First-principles data

We ran DFT-r2SCAN on an In atom (neighbours O at 2.08, 2.12, 2.22 and 2.55 Å; H at 1.73 Å; nearest metal Zn at 3.09 Å; 1.73 Å from the defect) at an O vacancy holding two H (charge 0; as two H on metals; the missing O was bonded to 1 In, 1 Ga and 1 Zn; nearest metals Zn at 2.1 Å, In at 2.1 Å, Zn at 2.7 Å, Ga at 3.0 Å and Ga at 3.1 Å) in amorphous InGaZnO<sub>4</sub> generated with a cooling rate of 3 K/ps (remark: not checked against measurements; a learned potential made the glass; with the core hole its sign may differ) and found that its initial-state In 1s binding-energy shift (relative to its element's mean in the defect-free film) is 0.14 eV and its initial-state In 1s binding-energy shift (relative to the same atom without the defect) is -0.29 eV.